Q: What does PBE give for tetragonal Sr4Zr3SnO12 in P4/m, no. 83 (remark: doubtful: the cell and its end members may not have kept one structure)?
A: The energy of mixing from SrSnO3 and SrZrO3 in the I4/mcm structure is -9.068 meV/atom.